DFT results

O2 on O-covered W(110) (θ_O = 3/4 ML) / r2SCAN (VASP, free layers: 2, layers: 4) / O2 dissociation barrier: 0.00 eV / O2 dissociative adsorption energy: -7.53 eV / work function before O2 arrives: 5.80 eV
O2 on Ir(111) at zero precoverage / the mean of r2SCAN and BEEF-vdW / O2 dissociation barrier: 0.00 eV / O2 dissociative adsorption energy: -3.11 eV
O2 on a Zn monolayer on Re(0001) under -3.5% strain with 1/4 ML of preadsorbed O / PET-MAD (a learned potential) / O2 dissociation barrier: 0.00 eV / O2 dissociative adsorption energy: -5.48 eV
O2 on Cu(111) at zero precoverage / the mean of r2SCAN and BEEF-vdW / O2 dissociation barrier: 0.00 eV / O2 dissociative adsorption energy: -2.83 eV / work function before O2 arrives: 4.88 eV